| formula | case | functional | remark | thermochemical threshold at 0 K [eV] |
|---|---|---|---|---|
| gas-phase dissociative ionization e⁻ + TeCl(OiPr) → Te(OiPr) + Cl⁺ + 2 e⁻ | - | CCSD(T)//ωB97X-D3(BJ) | not checked against measurements | 15.62 |
| gas-phase DEA channel Fe(CO)3(PH3) + e⁻ → Fe(CO)3⁻ + PH3 | - | ωB97M-V//ωB97X-D3(BJ) | not checked against measurements; a ground state's spin is unsure | -0.20 |
| gas-phase dissociative electron attachment e⁻ + Ti(OtBu) → Ti + OtBu⁻ | - | r²SCAN-D4//ωB97X-D3(BJ) | not checked against measurements; a ground state's spin is unsure | 2.68 |
| reaction CuCl(N2)(g) + e⁻ → CuCl⁺(g) + N2(g) + 2e⁻ | - | r²SCAN-D4//ωB97X-D3(BJ) | not checked against measurements | 11.28 |
| Te⁺ + OH⁻ ion-pair channel in electron collisions with gas-phase Te(OH) | - | PBE0-D3(BJ)//ωB97X-D3(BJ) | not checked against measurements | 10.00 |
| gas-phase ion-pair formation e⁻ + Hf(NH2)2(NMe2)2 → Hf(NH2)(NMe2)2⁺ + NH2⁻ + e⁻ | - | B2GP-PLYP-D3(BJ)//ωB97X-D3(BJ) | not checked against measurements | 9.32 |
| the gas-phase ion-pair formation e⁻ + Hnacnac → CH3NHC(CH2)CHC(CH3)NCH3⁺ (rearranged) + H⁻ + e⁻ | parent molecule: N,N'-dimethyl-2,4-pentanediimine (enamine) | r²SCAN-D4//ωB97X-D3(BJ) | not checked against measurements | 9.74 |
| gas-phase DEA reaction YOF + e⁻ → YO⁻ + F | - | r²SCAN-D4//ωB97X-D3(BJ) | not checked against measurements | 4.88 |
| the gas-phase dissociative ionization e⁻ + AuH → Au⁺ + H + 2 e⁻ | - | ωB97M-V//ωB97X-D3(BJ) | not checked against measurements; unsure, as CCSD(T) disagrees | 11.86 |
| I⁻ formation from gaseous RuI2(CO) by electron-induced ion-pair dissociation, leaving RuI(CO)⁺ | - | ωB97M-V//ωB97X-D3(BJ) | not checked against measurements | 7.46 |
| dissociative electron attachment to gas-phase LaOBr yielding O⁻ and LaBr | - | r²SCAN-D4//ωB97X-D3(BJ) | not checked against measurements; a ground state's spin is unsure | 6.19 |
| the gas-phase dissociative electron attachment e⁻ + InMe2(NHMe) → InMe2 + NHMe⁻ | - | ωB97M-V//ωB97X-D3(BJ) | not checked against measurements | 2.56 |